Relaxed structures from a DFT study of Co substituting for Al at the coincidence interface of IrAl(110) with O-terminated α-quartz SiO2(0001)

They can include metastable forms and reference structures, such as a clean host or a free molecule. Learned potentials proposed many of the starting structures, and made any amorphous part.

A slab (Al62CoIr63O72Si30, net moment 2.8 μB), relaxed in r2SCAN with the first 38 atoms held:
228
Lattice="0 8.4671 0 -14.9678 0 0 0 0 37.18" pbc="T T F"
Si -12.215 1.579 15.008
Si -9.733 5.807 15.061
Si -14.733 5.739 15.227
Si -7.29 1.727 15.259
Si -2.18 1.705 15.303
Si -4.706 5.992 15.285
O -13.592 0.952 15.493
O -0.994 4.904 15.822
O -10.976 5.304 15.922
O -5.91 1.82 16.134
O -8.476 5.984 16.102
O -3.346 6.146 16.165
O -8.473 1.477 16.342
O -11.264 1.665 16.34
O -3.3 1.253 16.43
O -0.937 1.65 16.403
O -5.817 5.534 16.43
O -13.713 5.913 16.502
Al -14.182 0.908 17.114
Al -2.096 5.154 17.146
Al -4.886 0.878 17.309
Al -7.585 5.045 17.321
Al -10.785 0.637 17.728
Al -10.874 5.057 17.655
Al -1.925 0.715 17.847
Al -7.863 0.76 17.882
Al -13.788 4.834 17.921
Ir -12.205 2.905 18.034
Al -4.857 4.988 17.969
Ir -9.213 7.127 18.039
Ir -6.293 2.949 18.109
Ir -0.476 2.998 18.096
Ir -9.199 3.079 18.081
Ir -3.297 3.081 18.127
Ir -3.395 7.19 18.108
Ir -12.468 7.272 18.088
Ir -6.241 7.305 18.103
Ir -0.278 7.27 18.103
O -8.784 2.973 6.512
O -11.352 7.25 6.54
O -6.068 7.252 6.507
O -13.94 2.916 6.644
O -3.562 3.073 6.629
O -1.344 7.325 6.62
O -4.603 2.25 7.549
O -7.074 6.504 7.527
O -12.174 6.411 7.648
O -2.259 6.453 7.624
O -9.659 2.238 7.653
O -14.81 2.133 7.754
Si -8.688 3.485 8.043
Si -11.265 7.683 8.096
Si -6.128 7.718 8.053
Si -13.861 3.382 8.191
Si -3.712 3.448 8.193
Si -1.346 7.671 8.199
O -6.767 0.637 8.502
O -9.306 4.87 8.517
O -11.972 0.529 8.652
O -14.521 4.74 8.697
O -4.416 4.79 8.688
O -2.05 0.508 8.785
O -7.415 3.151 8.979
O -9.954 7.38 8.992
O -12.585 3.053 9.119
O -4.961 7.348 9.106
O -0.109 7.289 9.158
O -2.581 3.052 9.274
Si -6.921 1.76 9.642
Si -9.427 6.001 9.657
Si -12.032 1.679 9.777
Si -14.523 5.912 9.803
Si -4.469 5.965 9.784
Si -2.072 1.653 9.913
O -10.564 1.952 10.394
O -5.516 2.027 10.406
O -13.038 6.183 10.369
O -3.012 6.208 10.444
O -7.994 6.26 10.369
O -0.61 1.884 10.551
O -8.014 1.249 10.714
O -10.498 5.494 10.756
O -13.053 1.202 10.944
O -0.547 5.468 11.015
O -5.508 5.553 10.954
O -3.106 1.203 11.084
Si -9.445 1.413 11.432
Si -11.936 5.698 11.454
Si -7.003 5.727 11.534
Si -4.59 1.52 11.634
Si -2.015 5.739 11.63
Si -14.475 1.466 11.662
O -9.861 8.438 12.018
O -12.392 4.292 12.091
O -7.499 4.297 12.092
O -5.232 0.206 12.311
O -2.581 4.403 12.342
O -14.944 0.128 12.435
O -9.311 2.476 12.639
O -11.838 6.822 12.607
O -14.355 2.672 12.728
O -1.958 6.903 12.746
O -4.507 2.665 12.774
O -6.985 6.782 12.765
Si -10.817 7.914 13.216
Si -8.434 3.673 13.255
Si -13.299 3.752 13.312
Si -6.14 7.971 13.447
Si -3.547 3.759 13.459
Si -0.987 7.942 13.508
O -11.605 0.705 13.804
O -9.402 4.803 13.839
O -14.096 4.982 13.963
O -7.147 0.54 14.161
O -1.943 0.604 14.17
O -4.498 4.86 14.161
O -12.371 3.078 14.432
O -9.95 7.266 14.4
O -7.51 3.117 14.465
O -2.626 3.065 14.601
O -5.148 7.372 14.591
O -0.202 7.2 14.694
Al -13.787 2.794 19.976
Al -10.786 2.822 20.025
Al -10.814 7.045 19.962
Al -1.823 7.047 20.029
Ir -12.287 0.703 20.076
Ir -9.326 0.695 20.052
Ir -6.335 0.718 20.111
Ir -3.34 0.709 20.077
Ir -0.348 0.743 20.087
Al -7.813 2.833 20.065
Al -4.824 2.809 20.082
Al -1.85 2.843 20.111
Ir -12.309 4.932 20.052
Ir -9.328 4.948 20.084
Ir -6.337 4.946 20.096
Ir -0.327 4.937 20.076
Ir -3.324 4.965 20.13
Al -7.814 7.039 20.06
Al -13.821 7.07 20.1
Al -4.831 7.07 20.112
Al -13.792 0.718 22.128
Al -10.828 0.708 22.134
Al -7.831 0.707 22.146
Al -1.841 0.713 22.127
Al -13.817 4.941 22.125
Al -10.803 4.945 22.133
Al -4.829 0.709 22.157
Ir -12.309 2.831 22.169
Ir -9.318 2.809 22.188
Ir -6.334 2.826 22.209
Ir -3.34 2.829 22.196
Ir -0.326 2.82 22.19
Al -7.837 4.948 22.16
Al -4.836 4.949 22.157
Al -1.822 4.949 22.161
Ir -12.301 7.043 22.175
Ir -9.331 7.065 22.19
Ir -6.336 7.053 22.209
Ir -3.325 7.052 22.205
Ir -0.343 7.069 22.183
Ir -3.33 0.687 24.245
Ir -12.308 0.704 24.267
Ir -9.326 0.706 24.292
Ir -6.336 0.695 24.278
Ir -0.328 0.701 24.255
Al -13.81 2.826 24.294
Al -10.822 2.821 24.285
Al -7.813 2.828 24.311
Al -4.827 2.822 24.296
Al -1.832 2.817 24.28
Ir -12.311 4.935 24.262
Ir -9.321 4.935 24.288
Ir -6.326 4.945 24.302
Ir -3.331 4.929 24.282
Ir -0.338 4.94 24.27
Al -4.817 7.048 24.309
Al -13.806 7.055 24.269
Al -10.827 7.06 24.307
Al -7.837 7.055 24.305
Al -1.83 7.052 24.317
Ir -3.323 2.74 26.334
Al -13.824 0.723 26.395
Al -10.826 0.707 26.444
Al -7.814 0.714 26.414
Al -4.849 0.692 26.374
Al -1.79 0.683 26.37
Ir -12.298 2.812 26.364
Ir -9.317 2.827 26.386
Ir -6.308 2.831 26.385
Ir -0.359 2.826 26.36
Al -13.811 4.929 26.387
Al -7.815 4.941 26.45
Al -1.895 4.936 26.433
Al -10.83 4.952 26.39
Ir -6.338 7.049 26.39
Ir -12.345 7.075 26.379
Ir -9.331 7.063 26.398
Ir -3.328 7.07 26.368
Ir -0.299 7.051 26.37
Al -4.764 4.923 26.451
Ir -3.315 0.628 28.378
Ir -12.344 4.881 28.416
Ir -0.332 4.908 28.404
Ir -9.327 0.722 28.505
Ir -6.26 0.734 28.464
Ir -12.333 0.802 28.494
Ir -0.371 0.804 28.462
Ir -9.323 4.97 28.494
Ir -6.308 4.987 28.51
Ir -3.336 5.197 28.543
Al -13.857 2.828 28.609
Al -7.767 2.782 28.55
Al -10.811 2.902 28.569
Al -10.955 7.006 28.567
Al -7.802 7.159 28.576
Ir -1.997 2.955 28.738
Al -4.899 7.109 28.666
Al -1.635 7.092 28.654
Ir -4.662 2.946 28.752
Ir -13.842 7.133 28.835
Al -10.839 0.721 30.367
Al -4.741 1.213 30.431
Al -1.893 1.232 30.435
Al -7.838 4.968 30.37
Al -13.808 5.335 30.361
Co -3.319 3.355 30.768

A slab (Al62CoIr63O72Si30, net moment 2.5 μB), relaxed in r2SCAN with the first 38 atoms held:
228
Lattice="0 8.4671 0 -14.9678 0 0 0 0 37.18" pbc="T T F"
Si -12.215 1.579 15.008
Si -9.733 5.807 15.061
Si -14.733 5.739 15.227
Si -7.29 1.727 15.259
Si -2.18 1.705 15.303
Si -4.706 5.992 15.285
O -13.592 0.952 15.493
O -0.994 4.904 15.822
O -10.976 5.304 15.922
O -5.91 1.82 16.134
O -8.476 5.984 16.102
O -3.346 6.146 16.165
O -8.473 1.477 16.342
O -11.264 1.665 16.34
O -3.3 1.253 16.43
O -0.937 1.65 16.403
O -5.817 5.534 16.43
O -13.713 5.913 16.502
Al -14.182 0.908 17.114
Al -2.096 5.154 17.146
Al -4.886 0.878 17.309
Al -7.585 5.045 17.321
Al -10.785 0.637 17.728
Al -10.874 5.057 17.655
Al -1.925 0.715 17.847
Al -7.863 0.76 17.882
Al -13.788 4.834 17.921
Ir -12.205 2.905 18.034
Al -4.857 4.988 17.969
Ir -9.213 7.127 18.039
Ir -6.293 2.949 18.109
Ir -0.476 2.998 18.096
Ir -9.199 3.079 18.081
Ir -3.297 3.081 18.127
Ir -3.395 7.19 18.108
Ir -12.468 7.272 18.088
Ir -6.241 7.305 18.103
Ir -0.278 7.27 18.103
O -8.784 2.973 6.511
O -11.351 7.251 6.539
O -6.068 7.252 6.506
O -13.94 2.916 6.643
O -3.561 3.073 6.627
O -1.344 7.324 6.618
O -4.602 2.25 7.548
O -7.073 6.504 7.526
O -12.174 6.411 7.646
O -2.258 6.452 7.622
O -9.66 2.238 7.652
O -14.81 2.133 7.753
Si -8.688 3.485 8.042
Si -11.264 7.683 8.094
Si -6.127 7.718 8.052
Si -13.861 3.381 8.19
Si -3.711 3.448 8.192
Si -1.346 7.67 8.198
O -6.766 0.637 8.501
O -9.306 4.87 8.515
O -11.972 0.529 8.651
O -14.52 4.74 8.696
O -4.415 4.789 8.686
O -2.05 0.507 8.783
O -7.415 3.151 8.978
O -9.954 7.38 8.99
O -12.584 3.053 9.118
O -4.96 7.347 9.104
O -0.108 7.289 9.157
O -2.58 3.051 9.273
Si -6.921 1.76 9.641
Si -9.426 6.001 9.655
Si -12.031 1.679 9.776
Si -14.523 5.912 9.802
Si -4.468 5.965 9.782
Si -2.072 1.652 9.912
O -10.564 1.951 10.392
O -5.516 2.027 10.405
O -13.037 6.183 10.367
O -3.012 6.206 10.443
O -7.994 6.26 10.367
O -0.609 1.883 10.55
O -8.013 1.249 10.713
O -10.498 5.494 10.754
O -13.053 1.202 10.943
O -0.546 5.468 11.014
O -5.508 5.553 10.953
O -3.106 1.203 11.082
Si -9.444 1.414 11.431
Si -11.936 5.699 11.453
Si -7.003 5.727 11.533
Si -4.59 1.521 11.633
Si -2.014 5.74 11.629
Si -14.475 1.466 11.661
O -9.861 8.439 12.018
O -12.391 4.293 12.091
O -7.498 4.297 12.092
O -5.232 0.207 12.311
O -2.579 4.405 12.344
O -14.942 0.13 12.437
O -9.311 2.477 12.637
O -11.837 6.823 12.605
O -14.354 2.674 12.726
O -1.957 6.905 12.742
O -4.506 2.667 12.771
O -6.984 6.783 12.763
Si -10.816 7.914 13.216
Si -8.434 3.673 13.255
Si -13.298 3.753 13.312
Si -6.139 7.972 13.446
Si -3.546 3.759 13.459
Si -0.986 7.943 13.507
O -11.605 0.706 13.804
O -9.402 4.803 13.839
O -14.095 4.983 13.962
O -7.147 0.54 14.161
O -1.943 0.604 14.17
O -4.498 4.86 14.161
O -12.371 3.077 14.431
O -9.95 7.266 14.399
O -7.51 3.116 14.464
O -2.626 3.065 14.601
O -5.148 7.372 14.591
O -0.203 7.199 14.694
Al -13.787 2.794 19.976
Al -10.787 2.822 20.025
Al -10.814 7.045 19.962
Al -1.822 7.048 20.029
Ir -12.287 0.702 20.077
Ir -9.326 0.695 20.052
Ir -6.335 0.718 20.11
Ir -3.338 0.709 20.079
Ir -0.348 0.744 20.087
Al -7.813 2.833 20.065
Al -4.823 2.81 20.081
Al -1.85 2.843 20.112
Ir -12.309 4.932 20.051
Ir -9.329 4.948 20.083
Ir -6.337 4.947 20.095
Ir -0.327 4.938 20.076
Ir -3.324 4.967 20.131
Al -7.814 7.04 20.06
Al -13.822 7.07 20.1
Al -4.831 7.072 20.112
Al -13.793 0.718 22.131
Al -10.827 0.708 22.135
Al -7.831 0.707 22.146
Al -1.84 0.714 22.13
Al -13.817 4.94 22.124
Al -10.804 4.944 22.133
Al -4.829 0.711 22.158
Ir -12.309 2.83 22.17
Ir -9.319 2.809 22.187
Ir -6.334 2.826 22.206
Ir -3.339 2.829 22.198
Ir -0.326 2.82 22.191
Al -7.838 4.949 22.157
Al -4.836 4.949 22.155
Al -1.82 4.95 22.161
Ir -12.301 7.043 22.174
Ir -9.331 7.065 22.189
Ir -6.335 7.054 22.206
Ir -3.325 7.055 22.209
Ir -0.343 7.07 22.183
Ir -12.307 0.702 24.267
Ir -9.324 0.705 24.293
Ir -6.335 0.693 24.278
Ir -3.331 0.694 24.255
Ir -0.331 0.698 24.259
Al -13.809 2.823 24.294
Al -10.822 2.82 24.285
Al -7.816 2.826 24.308
Al -4.829 2.823 24.295
Al -1.83 2.817 24.284
Ir -12.312 4.935 24.262
Ir -9.321 4.935 24.286
Ir -6.328 4.946 24.293
Ir -3.33 4.929 24.279
Ir -0.337 4.941 24.268
Al -4.818 7.049 24.308
Al -13.806 7.055 24.268
Al -10.826 7.059 24.306
Al -7.837 7.055 24.304
Al -1.83 7.054 24.318
Ir -3.327 2.761 26.349
Ir -0.344 2.816 26.348
Al -13.822 0.718 26.396
Al -10.824 0.705 26.445
Al -7.802 0.712 26.422
Al -4.851 0.693 26.376
Al -1.797 0.687 26.39
Ir -12.296 2.809 26.365
Ir -9.317 2.824 26.385
Ir -6.318 2.838 26.367
Al -13.811 4.925 26.392
Al -10.831 4.949 26.388
Al -7.821 4.939 26.446
Al -4.782 4.927 26.436
Al -1.879 4.932 26.423
Ir -6.34 7.041 26.387
Ir -0.298 7.047 26.368
Ir -12.344 7.072 26.377
Ir -9.331 7.062 26.397
Ir -3.329 7.062 26.367
Ir -3.33 0.59 28.397
Ir -12.343 4.877 28.419
Ir -0.339 4.893 28.407
Ir -9.319 0.721 28.504
Ir -6.239 0.74 28.456
Ir -12.329 0.796 28.495
Ir -0.362 0.802 28.471
Ir -9.327 4.969 28.491
Ir -6.315 4.97 28.502
Ir -3.353 5.19 28.525
Al -13.852 2.825 28.61
Al -7.762 2.775 28.557
Al -10.807 2.897 28.569
Al -10.954 7.003 28.566
Al -1.631 7.079 28.641
Al -7.796 7.162 28.572
Ir -2.005 2.928 28.744
Al -4.922 7.102 28.697
Ir -4.683 2.9 28.768
Ir -13.842 7.127 28.828
Al -10.833 0.716 30.368
Al -1.935 1.168 30.417
Al -7.847 4.976 30.367
Al -13.81 5.336 30.36
Co -4.533 1.263 30.547
Al -3.367 3.597 30.681

A slab (Al62CoIr63O72Si30, net moment 3.1 μB), relaxed in r2SCAN with the first 38 atoms held:
228
Lattice="0 8.4671 0 -14.9678 0 0 0 0 37.18" pbc="T T F"
Si -12.215 1.579 15.008
Si -9.733 5.807 15.061
Si -14.733 5.739 15.227
Si -7.29 1.727 15.259
Si -2.18 1.705 15.303
Si -4.706 5.992 15.285
O -13.592 0.952 15.493
O -0.994 4.904 15.822
O -10.976 5.304 15.922
O -5.91 1.82 16.134
O -8.476 5.984 16.102
O -3.346 6.146 16.165
O -8.473 1.477 16.342
O -11.264 1.665 16.34
O -3.3 1.253 16.43
O -0.937 1.65 16.403
O -5.817 5.534 16.43
O -13.713 5.913 16.502
Al -14.182 0.908 17.114
Al -2.096 5.154 17.146
Al -4.886 0.878 17.309
Al -7.585 5.045 17.321
Al -10.785 0.637 17.728
Al -10.874 5.057 17.655
Al -1.925 0.715 17.847
Al -7.863 0.76 17.882
Al -13.788 4.834 17.921
Ir -12.205 2.905 18.034
Al -4.857 4.988 17.969
Ir -9.213 7.127 18.039
Ir -6.293 2.949 18.109
Ir -0.476 2.998 18.096
Ir -9.199 3.079 18.081
Ir -3.297 3.081 18.127
Ir -3.395 7.19 18.108
Ir -12.468 7.272 18.088
Ir -6.241 7.305 18.103
Ir -0.278 7.27 18.103
O -8.784 2.973 6.511
O -11.352 7.25 6.538
O -6.069 7.251 6.506
O -13.94 2.915 6.642
O -3.562 3.072 6.627
O -1.344 7.323 6.618
O -4.602 2.249 7.548
O -7.074 6.503 7.526
O -12.174 6.41 7.646
O -2.258 6.452 7.623
O -9.659 2.238 7.651
O -14.81 2.132 7.753
Si -8.687 3.484 8.041
Si -11.265 7.683 8.095
Si -6.127 7.717 8.052
Si -13.86 3.381 8.19
Si -3.712 3.447 8.192
Si -1.346 7.67 8.197
O -6.766 0.636 8.502
O -9.306 4.869 8.515
O -11.972 0.528 8.651
O -14.52 4.74 8.696
O -4.416 4.788 8.686
O -2.049 0.507 8.784
O -7.415 3.15 8.977
O -9.954 7.38 8.99
O -12.584 3.052 9.117
O -4.96 7.346 9.104
O -0.107 7.288 9.156
O -2.58 3.051 9.272
Si -6.921 1.759 9.641
Si -9.426 6 9.655
Si -12.031 1.678 9.776
Si -14.522 5.912 9.801
Si -4.468 5.964 9.783
Si -2.071 1.652 9.912
O -10.564 1.951 10.392
O -5.516 2.027 10.404
O -13.037 6.183 10.367
O -3.012 6.206 10.442
O -7.994 6.259 10.367
O -0.609 1.882 10.55
O -8.013 1.249 10.713
O -10.497 5.494 10.755
O -13.053 1.202 10.943
O -0.546 5.468 11.013
O -5.508 5.553 10.953
O -3.106 1.203 11.082
Si -9.444 1.414 11.431
Si -11.936 5.699 11.453
Si -7.003 5.727 11.533
Si -4.59 1.521 11.633
Si -2.014 5.74 11.629
Si -14.474 1.466 11.661
O -9.861 8.439 12.018
O -12.391 4.293 12.091
O -7.498 4.297 12.092
O -5.232 0.207 12.311
O -2.578 4.405 12.344
O -14.942 0.13 12.437
O -9.311 2.477 12.637
O -11.837 6.823 12.605
O -14.354 2.674 12.725
O -1.957 6.905 12.742
O -4.506 2.667 12.771
O -6.984 6.783 12.763
Si -10.816 7.914 13.216
Si -8.434 3.673 13.255
Si -13.298 3.753 13.312
Si -6.139 7.972 13.446
Si -3.546 3.759 13.459
Si -0.986 7.943 13.507
O -11.605 0.706 13.804
O -9.402 4.803 13.839
O -14.095 4.983 13.963
O -7.147 0.54 14.161
O -1.943 0.604 14.17
O -4.498 4.86 14.161
O -12.371 3.077 14.431
O -9.95 7.266 14.399
O -7.51 3.116 14.464
O -2.626 3.065 14.601
O -5.148 7.372 14.59
O -0.203 7.199 14.694
Al -13.787 2.794 19.975
Al -10.786 2.821 20.024
Al -10.814 7.045 19.962
Al -1.823 7.048 20.029
Ir -12.286 0.702 20.076
Ir -9.325 0.694 20.053
Ir -6.335 0.718 20.112
Ir -3.34 0.709 20.079
Ir -0.349 0.743 20.085
Al -7.813 2.833 20.066
Al -4.824 2.809 20.082
Al -1.851 2.843 20.111
Ir -12.308 4.932 20.05
Ir -9.328 4.947 20.084
Ir -6.337 4.946 20.097
Ir -0.327 4.938 20.073
Ir -3.325 4.966 20.131
Al -7.813 7.039 20.061
Al -13.821 7.07 20.099
Al -4.832 7.071 20.113
Al -13.792 0.718 22.127
Al -10.828 0.708 22.135
Al -7.829 0.706 22.149
Al -1.841 0.714 22.128
Al -13.817 4.94 22.122
Al -10.803 4.944 22.133
Al -4.83 0.71 22.16
Ir -12.308 2.831 22.168
Ir -9.318 2.808 22.189
Ir -6.333 2.826 22.211
Ir -3.34 2.829 22.198
Ir -0.326 2.82 22.186
Al -7.838 4.948 22.159
Al -4.837 4.949 22.157
Al -1.821 4.95 22.159
Ir -12.301 7.043 22.173
Ir -9.331 7.064 22.19
Ir -6.335 7.053 22.21
Ir -3.326 7.055 22.209
Ir -0.343 7.07 22.18
Ir -12.309 0.703 24.268
Ir -9.327 0.704 24.292
Ir -6.333 0.692 24.284
Ir -3.33 0.693 24.254
Ir -0.328 0.699 24.254
Al -13.808 2.824 24.29
Al -10.823 2.821 24.285
Al -7.815 2.825 24.312
Al -4.827 2.821 24.299
Al -1.829 2.818 24.281
Ir -12.311 4.935 24.259
Ir -9.321 4.934 24.288
Ir -6.327 4.945 24.302
Ir -3.331 4.929 24.28
Ir -0.337 4.941 24.261
Al -4.817 7.049 24.312
Al -13.807 7.055 24.268
Al -10.828 7.06 24.307
Al -7.838 7.054 24.305
Al -1.829 7.053 24.314
Ir -0.344 2.829 26.341
Al -13.833 0.718 26.402
Al -10.829 0.705 26.445
Al -7.817 0.71 26.416
Al -4.84 0.694 26.392
Al -1.784 0.684 26.37
Ir -12.298 2.813 26.364
Ir -9.321 2.824 26.387
Ir -6.318 2.82 26.374
Ir -3.322 2.758 26.35
Al -13.808 4.928 26.386
Al -4.777 4.92 26.442
Al -1.877 4.935 26.419
Al -10.833 4.951 26.389
Ir -6.341 7.046 26.393
Ir -0.3 7.039 26.363
Ir -12.347 7.073 26.377
Ir -9.332 7.06 26.397
Ir -3.328 7.061 26.366
Al -7.816 4.935 26.45
Ir -3.292 0.592 28.395
Ir -0.376 0.823 28.449
Ir -12.346 4.891 28.419
Ir -0.332 4.893 28.399
Ir -9.329 0.718 28.507
Ir -6.262 0.731 28.472
Ir -12.337 0.801 28.494
Ir -9.325 4.968 28.492
Ir -6.306 4.969 28.508
Ir -3.317 5.189 28.531
Al -13.853 2.829 28.616
Al -7.775 2.778 28.551
Al -10.817 2.902 28.568
Al -10.955 7.009 28.566
Al -4.896 7.094 28.645
Al -7.805 7.153 28.577
Al -1.604 7.091 28.689
Ir -4.655 2.924 28.759
Ir -1.974 2.908 28.756
Ir -13.869 7.145 28.834
Al -10.845 0.72 30.369
Al -4.694 1.145 30.41
Al -7.842 4.97 30.368
Al -13.813 5.35 30.359
Co -2.114 1.289 30.549
Al -3.276 3.599 30.684

A slab (Al62CoIr63O72Si30, net moment 2 μB), relaxed in r2SCAN with the first 38 atoms held:
228
Lattice="0 8.4671 0 -14.9678 0 0 0 0 37.18" pbc="T T F"
Si -12.215 1.579 15.008
Si -9.733 5.807 15.061
Si -14.733 5.739 15.227
Si -7.29 1.727 15.259
Si -2.18 1.705 15.303
Si -4.706 5.992 15.285
O -13.592 0.952 15.493
O -0.994 4.904 15.822
O -10.976 5.304 15.922
O -5.91 1.82 16.134
O -8.476 5.984 16.102
O -3.346 6.146 16.165
O -8.473 1.477 16.342
O -11.264 1.665 16.34
O -3.3 1.253 16.43
O -0.937 1.65 16.403
O -5.817 5.534 16.43
O -13.713 5.913 16.502
Al -14.182 0.908 17.114
Al -2.096 5.154 17.146
Al -4.886 0.878 17.309
Al -7.585 5.045 17.321
Al -10.785 0.637 17.728
Al -10.874 5.057 17.655
Al -1.925 0.715 17.847
Al -7.863 0.76 17.882
Al -13.788 4.834 17.921
Ir -12.205 2.905 18.034
Al -4.857 4.988 17.969
Ir -9.213 7.127 18.039
Ir -6.293 2.949 18.109
Ir -0.476 2.998 18.096
Ir -9.199 3.079 18.081
Ir -3.297 3.081 18.127
Ir -3.395 7.19 18.108
Ir -12.468 7.272 18.088
Ir -6.241 7.305 18.103
Ir -0.278 7.27 18.103
O -8.783 2.973 6.512
O -11.351 7.251 6.539
O -6.068 7.252 6.507
O -13.939 2.915 6.644
O -3.561 3.072 6.628
O -1.345 7.323 6.619
O -4.602 2.249 7.549
O -7.073 6.504 7.526
O -12.173 6.411 7.647
O -2.258 6.451 7.624
O -9.659 2.238 7.652
O -14.81 2.132 7.753
Si -8.687 3.485 8.043
Si -11.263 7.683 8.095
Si -6.127 7.717 8.053
Si -13.861 3.381 8.191
Si -3.711 3.447 8.193
Si -1.347 7.67 8.199
O -6.766 0.636 8.502
O -9.306 4.87 8.517
O -11.971 0.528 8.652
O -14.521 4.74 8.697
O -4.416 4.788 8.688
O -2.051 0.506 8.786
O -7.415 3.15 8.979
O -9.953 7.38 8.991
O -12.585 3.052 9.12
O -4.96 7.346 9.105
O -0.108 7.288 9.157
O -2.579 3.051 9.273
Si -6.921 1.759 9.642
Si -9.426 6.001 9.656
Si -12.031 1.678 9.777
Si -14.522 5.912 9.803
Si -4.468 5.964 9.784
Si -2.071 1.652 9.913
O -10.563 1.951 10.393
O -5.516 2.027 10.406
O -13.037 6.183 10.368
O -3.012 6.206 10.444
O -7.993 6.26 10.368
O -0.608 1.882 10.55
O -8.013 1.248 10.714
O -10.497 5.495 10.756
O -13.052 1.201 10.944
O -0.546 5.468 11.015
O -5.508 5.553 10.955
O -3.105 1.204 11.084
Si -9.444 1.413 11.432
Si -11.936 5.699 11.454
Si -7.002 5.727 11.534
Si -4.59 1.521 11.634
Si -2.014 5.739 11.63
Si -14.474 1.465 11.662
O -9.861 8.439 12.018
O -12.391 4.293 12.091
O -7.498 4.297 12.093
O -5.231 0.206 12.312
O -2.578 4.404 12.345
O -14.942 0.129 12.437
O -9.311 2.476 12.639
O -11.838 6.823 12.606
O -14.354 2.673 12.726
O -1.957 6.905 12.743
O -4.507 2.667 12.773
O -6.984 6.783 12.765
Si -10.817 7.914 13.216
Si -8.434 3.673 13.255
Si -13.298 3.753 13.312
Si -6.139 7.972 13.447
Si -3.546 3.759 13.459
Si -0.986 7.942 13.508
O -11.605 0.706 13.804
O -9.402 4.803 13.839
O -14.095 4.983 13.963
O -7.147 0.54 14.161
O -1.944 0.604 14.17
O -4.499 4.86 14.161
O -12.371 3.078 14.432
O -9.95 7.266 14.4
O -7.51 3.117 14.465
O -2.626 3.065 14.602
O -5.148 7.372 14.591
O -0.203 7.2 14.695
Ir -9.325 0.697 20.049
Al -13.788 2.797 19.976
Al -10.786 2.824 20.024
Ir -12.309 4.934 20.049
Al -10.814 7.047 19.961
Al -1.824 7.049 20.03
Ir -12.288 0.705 20.073
Ir -6.333 0.719 20.111
Ir -3.34 0.711 20.08
Ir -0.35 0.746 20.086
Al -7.813 2.836 20.066
Al -4.824 2.812 20.084
Al -1.851 2.846 20.113
Ir -6.335 4.948 20.097
Ir -0.328 4.939 20.076
Ir -9.326 4.95 20.081
Ir -3.325 4.968 20.133
Al -7.813 7.041 20.06
Al -13.823 7.072 20.099
Al -4.83 7.073 20.113
Al -13.792 0.722 22.125
Al -10.827 0.712 22.128
Al -7.831 0.71 22.144
Al -1.842 0.716 22.129
Al -13.817 4.944 22.124
Al -10.803 4.948 22.129
Al -4.829 0.713 22.161
Ir -12.31 2.835 22.165
Ir -9.317 2.813 22.185
Ir -6.334 2.828 22.213
Ir -3.34 2.831 22.202
Ir -0.327 2.823 22.192
Al -7.837 4.951 22.159
Al -4.836 4.95 22.161
Al -1.821 4.952 22.164
Ir -12.301 7.047 22.167
Ir -9.33 7.068 22.183
Ir -6.334 7.056 22.209
Ir -3.326 7.056 22.212
Ir -0.344 7.072 22.182
Ir -12.306 0.704 24.255
Ir -9.327 0.707 24.279
Ir -6.337 0.698 24.278
Ir -3.33 0.695 24.256
Ir -0.328 0.702 24.252
Al -13.802 2.832 24.298
Al -10.824 2.827 24.277
Al -7.823 2.833 24.32
Al -4.829 2.825 24.306
Al -1.83 2.821 24.289
Ir -12.31 4.945 24.252
Ir -9.322 4.942 24.279
Ir -6.326 4.949 24.304
Ir -3.33 4.929 24.289
Ir -0.337 4.947 24.271
Al -13.802 7.059 24.265
Al -10.824 7.064 24.303
Al -7.842 7.058 24.301
Al -4.817 7.051 24.313
Al -1.829 7.055 24.32
Ir -12.293 2.823 26.348
Ir -0.343 2.827 26.347
Al -13.818 0.732 26.377
Al -10.824 0.727 26.432
Al -7.823 0.72 26.404
Al -4.856 0.693 26.377
Al -1.782 0.687 26.372
Ir -3.326 2.743 26.361
Ir -9.331 2.833 26.372
Ir -6.321 2.83 26.38
Al -13.797 4.932 26.394
Al -10.83 4.943 26.386
Al -7.83 4.939 26.448
Al -1.877 4.935 26.433
Ir -12.341 7.079 26.371
Ir -9.329 7.065 26.387
Ir -6.343 7.051 26.389
Ir -3.327 7.067 26.376
Ir -0.292 7.055 26.37
Al -4.775 4.922 26.452
Ir -3.315 0.618 28.385
Ir -12.343 0.798 28.444
Ir -12.311 4.89 28.414
Ir -0.323 4.892 28.409
Ir -9.324 0.698 28.464
Ir -6.27 0.747 28.468
Ir -0.359 0.817 28.459
Al -7.84 2.787 28.529
Ir -9.35 5.007 28.48
Ir -6.322 4.976 28.505
Al -13.807 2.836 28.584
Ir -3.328 5.227 28.551
Al -10.96 7.052 28.597
Al -4.929 7.109 28.644
Al -7.817 7.153 28.577
Co -10.794 2.882 28.721
Ir -1.999 2.942 28.749
Al -1.586 7.092 28.657
Ir -4.663 2.939 28.759
Ir -13.807 7.128 28.807
Al -10.843 0.967 30.311
Al -13.774 5.337 30.346
Al -4.748 1.173 30.418
Al -1.886 1.187 30.422
Al -7.88 4.954 30.355
Al -3.32 3.635 30.675
